Calculated properties

Q: What does r²SCAN+rVV10 give for Y/Ta co-doped tetragonal Hf0.5Zr0.5O2 (P42/nmc) with 6.25% Y and 6.25% Ta on the cation sites (εxx = εyy = -2% referred to the polar phase's (001) plane, this phase's own lowest-energy orientation, one SQS realization, Hf14Zr14Y2Ta2O64)?
A: The effective coordination number around Ta is 4.5 and the mean bond length of tantalum atoms is 1.936 Å.

Q: What does r²SCAN+rVV10 give for (Mg,Ta)-codoped HfO2 in the non-polar Pbcn phase, with Mg on 6.25% and Ta on 12.5% of cation sites (σ = 0, single SQS configuration, Hf26Ta4Mg2O64)?
A: The effective coordination number around Ta is 5.7, the mean bond length of tantalum atoms is 1.984 Å, the effective coordination number around Hf is 5.7, the mean bond length of hafnium atoms is 2.076 Å, the effective coordination number around Mg is 5.8 and the mean bond length of magnesium atoms is 2.104 Å.